DFT results

Within PET-OMat-S (machine-learned potential), hcp hafnium metal (No. 194) (biaxial ε∥ = +1%, (0001) plane) is found to have an energy relative to the unstrained structure of 2.721 meV atom⁻¹ and an average in-plane stress (tensile positive) of 1.921 GPa. Within PET-MAD-S 1.6 (machine-learned potential), hcp zinc metal (+4.5% (11-20) biaxial strain, out-of-plane dimension fixed) (remark: doubtful: it relaxed to a cell whose proportions differ from the given one's by over 8%) is found to have an energy relative to the unstrained structure of 27.95 meV atom⁻¹ and an average in-plane stress (tensile positive) of 5.911 GPa. Within Buckingham (force field), anatase TiO2 (I41/amd) (+4.5% biaxial strain in the (110) plane) is found to have an energy relative to the unstrained structure of 27.19 meV atom⁻¹ and an average in-plane stress (tensile positive) of 8.304 GPa. TiN (titanium(III) nitride) (+2% strain applied along the [111] axis) was studied in GFN1-xTB (tight binding), where its energy relative to the unstrained structure equals 3.280 meV atom⁻¹ and its uniaxial tensile stress (negative in compression) equals 5.233 GPa. PbTiO3 (P4mm) (+2% biaxial strain in the (001) plane) was studied in PET-OMAD-S (machine-learned potential), where its energy relative to the unstrained structure equals 4.666 meV atom⁻¹ and its average in-plane stress (tensile positive) equals 3.299 GPa. cubic strontium difluoride (biaxial ε∥ = -2.4%, (001) plane) was studied in PBE+D3(BJ), where its energy relative to the unstrained structure equals 8.001 meV atom⁻¹ and its average in-plane stress (tensile positive) equals -3.310 GPa. Within CHGNet 0.3.0 (machine-learned potential), zinc-blende InP (F-43m) (+3% uniaxial strain along [001], other dimensions held) is found to have an energy relative to the unstrained structure of 4.247 meV atom⁻¹ and a uniaxial tensile stress (negative in compression) of 1.692 GPa. Within MACE-MPA-0 (machine-learned potential), NaNCO (No. 160) (+2.4% (0001) biaxial strain, out-of-plane dimension fixed) is found to have an energy relative to the unstrained structure of 2.311 meV atom⁻¹ and an average in-plane stress (tensile positive) of 0.976 GPa. HfSiC2 (No. 115) (biaxial ε∥ = -2%, (001) plane) was studied in PET-MAD-S 1.6 (machine-learned potential), where its energy relative to the unstrained structure equals 6.765 meV atom⁻¹ and its average in-plane stress (tensile positive) equals -4.418 GPa. Within rSCAN, InN (indium mononitride) (biaxial ε∥ = -1.6%, (0001) plane) is found to have an energy relative to the unstrained structure of 7.174 meV atom⁻¹ and an average in-plane stress (tensile positive) of -4.617 GPa. Within PET-OMAD-S (machine-learned potential), NiSi2 (Fm-3m) (+1.5% shear strain between [001] and [110]) is found to have an energy relative to the unstrained structure of 0.443 meV atom⁻¹ and a shear stress of 0.756 GPa. Within PBE, ScInN2 (P-4m2) (+1.2% uniaxial strain along [001]) is found to have an energy relative to the unstrained structure of 0.506 meV atom⁻¹ and a uniaxial tensile stress (negative in compression) of 0.906 GPa. C (carbon) (No. 227) (+0.8% strain applied along the [001] axis) was studied in GFN1-xTB (tight binding), where its energy relative to the unstrained structure equals 1.066 meV atom⁻¹ and its uniaxial tensile stress (negative in compression) equals 7.689 GPa. rutile germanium(IV) oxide (No. 136) (+1% (001) biaxial strain, out-of-plane dimension fixed) was studied in PET-OMAD-S (machine-learned potential), where its energy relative to the unstrained structure equals 2.609 meV atom⁻¹ and its average in-plane stress (tensile positive) equals 4.293 GPa. Within AM05, InAlN2 (P3m1) (+0.8% biaxial strain in the (0001) plane) is found to have an energy relative to the unstrained structure of 1.544 meV atom⁻¹ and an average in-plane stress (tensile positive) of 2.329 GPa. rock-salt ScN (Fm-3m) (+0.8% uniaxial strain along [110]) was studied in PET-MAD-S 1.6 (machine-learned potential), where its energy relative to the unstrained structure equals 0.818 meV atom⁻¹ and its uniaxial tensile stress (negative in compression) equals 3.010 GPa. Within PBEsol, cubic strontium dichloride (biaxial ε∥ = -1%, (110) plane) is found to have an energy relative to the unstrained structure of 1.159 meV atom⁻¹ and an average in-plane stress (tensile positive) of -0.598 GPa. Within PBEsol, Cs2TeI6 (Fm-3m) (+0.8% biaxial strain in the (001) plane) is found to have an energy relative to the unstrained structure of 0.230 meV atom⁻¹ and an average in-plane stress (tensile positive) of 0.122 GPa. CuAu-ordered Ga0.5Al0.5N (biaxial ε∥ = -1%, (001) plane) was studied in PBE+D3, where its energy relative to the unstrained structure equals 2.037 meV atom⁻¹ and its average in-plane stress (tensile positive) equals -2.809 GPa. Within rigid-ion Morse (force field), NaCl-type strontium monoxide (+1% (111) biaxial strain, out-of-plane dimension fixed) is found to have an energy relative to the unstrained structure of 1.768 meV atom⁻¹ and an average in-plane stress (tensile positive) of 1.627 GPa. rock salt hafnium(III) nitride (No. 225) (biaxial ε∥ = +2.4%, (110) plane) was studied in PET-MAD-S 1.6 (machine-learned potential), where its energy relative to the unstrained structure equals 17.39 meV atom⁻¹ and its average in-plane stress (tensile positive) equals 9.709 GPa. delafossite copper aluminum dioxide (No. 166) (-3% (0001) biaxial strain, out-of-plane dimension fixed) was studied in LDA, where its energy relative to the unstrained structure equals 23.09 meV atom⁻¹ and its average in-plane stress (tensile positive) equals -13.75 GPa. Within r²SCAN, NaCl (common salt) (biaxial ε∥ = +0.75%, (001) plane) is found to have an energy relative to the unstrained structure of 0.152 meV atom⁻¹ and an average in-plane stress (tensile positive) of 0.500 GPa. Within PET-OMat-S (machine-learned potential), rhombohedral tetraaluminium tricarbide (+1.5% strain applied along the [0001] axis) is found to have an energy relative to the unstrained structure of 2.631 meV atom⁻¹ and a uniaxial tensile stress (negative in compression) of 4.836 GPa. cubic lithium iodide (+2% strain along the [001] axis, no transverse cell relaxation) was studied in MACE-MPA-0 (machine-learned potential), where its energy relative to the unstrained structure equals 0.967 meV atom⁻¹ and its uniaxial tensile stress (negative in compression) equals 0.534 GPa. zinc blende Si0.5Ge0.5 (biaxial ε∥ = -1.5%, (001) plane) was studied in GFN1-xTB (tight binding), where its energy relative to the unstrained structure equals 3.887 meV atom⁻¹ and its average in-plane stress (tensile positive) equals -1.823 GPa. Within GFN1-xTB (tight binding), B3N2As (No. 119) (-1% strain applied along the [100] axis) is found to have an energy relative to the unstrained structure of 1.464 meV atom⁻¹ and a uniaxial tensile stress (negative in compression) of -5.739 GPa. Within PET-MAD-S 1.6 (machine-learned potential), Ga2AlN3 (No. 119) (+1% (001) biaxial strain, out-of-plane dimension fixed) is found to have an energy relative to the unstrained structure of 2.959 meV atom⁻¹ and an average in-plane stress (tensile positive) of 4.207 GPa. Within PBE, B2NAs (No. 115) (biaxial ε∥ = +2%, (100) plane) is found to have an energy relative to the unstrained structure of 11.51 meV atom⁻¹ and an average in-plane stress (tensile positive) of 9.229 GPa. Within PET-OMat-S (machine-learned potential), MgO (magnesium monoxide) (+2% (110) biaxial strain, out-of-plane dimension fixed) is found to have an energy relative to the unstrained structure of 8.869 meV atom⁻¹ and an average in-plane stress (tensile positive) of 7.052 GPa. Within PET-OMat-S (machine-learned potential), NiAs-type IrSn (P63/mmc) (-0.8% biaxial strain in the (0001) plane) is found to have an energy relative to the unstrained structure of 1.875 meV atom⁻¹ and an average in-plane stress (tensile positive) of -1.955 GPa. Within GFN1-xTB (tight binding), wurtzite BP (P63mc) (-2.4% biaxial strain in the (11-20) plane) is found to have an energy relative to the unstrained structure of 18.58 meV atom⁻¹ and an average in-plane stress (tensile positive) of -10.73 GPa.